First-principles data

rhombohedral Ba3Y4O9(0001) in R32, no. 155, top layer Y, then 3 O, from the bulk band edges
functional: r²SCAN
conduction band minimum below the vacuum level: -1.6 eV

monoclinic LaCuS2 in P21/c, no. 14, Co_Cu defect
functional: r2SCAN with HSE06 band edges
zero-phonon line energy E_ZPL for capture of an electron by the defect with charge +1: 1.40 eV
lattice relaxation energy for electron capture by the +1 charge state: 0.31 eV
avg. phonon energy (e⁻ capture at q = +1): 24 meV
lower bound on the electron–phonon coupling strength (Huang–Rhys S) for electron capture at defect charge +1: 12.9
classical electron capture barrier ΔE_b (initial charge +1): 0.97 eV
peak emission energy E_em for electron capture at charge +1 (if radiative): 1.09 eV

scheelite-type KTcO4(101) in I41/a, no. 88, top layer O, then O, Tc and O
functional: r²SCAN
vertical relaxation of surface oxygen (negative towards the centre of the slab): -0.10 angstrom

stannite Cu2ZnSiTe4 in I-42m, (110) surface, ending in half a plane of Cu2Te2 over ZnSiTe2
functional: r2SCAN+rVV10
isotropic part of the surface stress tensor (positive for tension): 0.3 N/m

KGdPdO3 in C2/m, (20-1) surface, ending in O over K
functional: r²SCAN
atom-projected moment m of the Gd atoms closest to the surface: 6.83 Bohr magnetons

Mg0.233Zn0.767SiAs2 in I-42d, no. 122, random mixed crystal
functional: r²SCAN
E_f: -0.3 eV/atom

cubic ordered Mg0.75Zn0.25O(211) in P-43m, no. 215, top layer a half layer of Mg2O2, then MgZnO2, from the bulk band edges
functional: HSE06
ionization energy: 6.9 eV

trigonal SrCa2Se3 in P-3m1, no. 164, La_Ca defect
functional: r2SCAN+rVV10 with HSE06 band edges
ε(+1/0) − E_v: 2.90 eV
E_c − ε(+1/0): 0.07 eV

matlockite-type SrClF in P4/nmm, no. 129, Vac_F defect
functional: HSE06
ε(+1/0) − E_v: 5.44 eV
E_c − ε(+1/0): 1.93 eV
ε(0/-1) − E_v: 6.85 eV
E_c − ε(0/-1): 0.52 eV

triclinic C24H16Cu4N30 in P-1, no. 2
functional: r2SCAN+rVV10
vertical distance between the top and bottom atoms of a layer: 9.77 angstrom
interlayer spacing in the crystal: 8.69 angstrom
shortest interlayer contact: 2.39 angstrom

α-MgSO4, Li_Mg defect, under the most favorable growth conditions for the defect
functional: r2SCAN with HSE06 band edges
remark: further charges may be stable
formation energy with the Fermi level at midgap: -0.94 eV

tetragonal HfTe4(101) in P4/mcc, no. 124, top layer Te, then Te and Hf
functional: r2SCAN+rVV10
isotropic part of the surface stress tensor (positive for tension): 0.2 N/m